Formula & Case & Method & Remark & Result \\
\hline
one Ga atom on free-standing graphene with a Stone-Wales defect & where it lands & r²SCAN+rVV10 & this method missed its lab check & distance from the sheet's mid-plane 2.27 Å \\
Mo single atom on free-standing 1L 1H-MoS$_{2}$ with three S column vacancies about one ring & at the transition state for passing through & r²SCAN+rVV10 & - & distance from the sheet's mid-plane 0.08 Å; Bader charge of Mo 0.34 e; Hirshfeld moment of Mo 0.00 μB; net spin moment 0 μB; shortest Mo-Mo distance 2.31 Å; deformation energy of the sheet 1.87 eV \\
one Pb atom on suspended single-layer 1H-WSe$_{2}$ with two vertically aligned Se vacancies, one per face & at the transition state for passing through & r²SCAN+rVV10 & - & distance from the sheet's mid-plane 1.36 Å; Bader charge of Pb 0.16 e; Hirshfeld moment of Pb 0.00 μB; net spin moment 0 μB; shortest Pb-W distance 2.78 Å; deformation energy of the sheet 4.13 eV \\
single Cu atom on freestanding graphene with a divacancy whose 4 edge carbons each bind a single H & where it lands & r²SCAN+rVV10 & this method missed its lab check & distance from the sheet's mid-plane 2.28 Å \\
one Y atom on free-standing graphene with a six-atom hole (one ring) whose 6 rim atoms each carry one H & where it lands & r²SCAN+rVV10 & this method missed its lab check & distance from the sheet's mid-plane 1.97 Å \\
one Ag atom on free-standing pristine monolayer h-BN, at 2% biaxial tension & where it lands & r²SCAN+rVV10 & this method missed its lab check & distance from the sheet's mid-plane 2.69 Å \\
Y adatom on a free-standing 1T-TiS$_{2}$ monolayer with a nearest-neighbour S divacancy across the layer, one vacancy in the top and one in the bottom face & at the transition state for passing through & r²SCAN+rVV10 & - & distance from the sheet's mid-plane 1.08 Å; Bader charge of Y 1.95 e; Hirshfeld moment of Y 0.01 μB; net spin moment 2.99 μB; shortest Y-S distance 2.58 Å; shortest Y-Ti distance 3.26 Å \\
one Al atom on suspended single-layer 1H-WSe$_{2}$ with two vertically aligned Se vacancies, one per face & at the transition state for passing through & r²SCAN+rVV10 & - & distance from the sheet's mid-plane 1.13 Å; Bader charge of Al 1.46 e; Hirshfeld moment of Al 0.09 μB; net spin moment 1 μB; shortest Al-W distance 2.44 Å; deformation energy of the sheet 4.02 eV \\
one Sb atom adsorbed on suspended graphene with an SW(55-77) defect & at the transition state for passing through & r²SCAN+rVV10 & - & distance from the sheet's mid-plane 0.13 Å; Bader charge of Sb 1.67 e; Hirshfeld moment of Sb 0.36 μB; net spin moment 1 μB; shortest Sb-C distance 2.01 Å; deformation energy of the sheet 11.02 eV \\
lone gold (Au) atom on free-standing pristine monolayer h-BN, lattice stretched 4% in both in-plane directions & at the transition state for passing through & r²SCAN+rVV10 & - & distance from the sheet's mid-plane 0.06 Å; Bader charge of Au 0.08 e; Hirshfeld moment of Au 0.26 μB; net spin moment 1 μB; shortest Au-B distance 2.00 Å; shortest Au-N distance 2.02 Å \\
Al single atom on pristine 1H-phase NbS$_{2}$ monolayer, free-standing & where it lands & rev-vdW-DF2 & the same calculation in r2SCAN+rVV10 missed its lab check & distance from the sheet's mid-plane 2.90 Å \\
one Mn adatom on freestanding monolayer h-BN with a single V_B, in-plane lattice expanded by 2% biaxially & where it lands & r²SCAN+rVV10 & this method missed its lab check & distance from the sheet's mid-plane 0.89 Å \\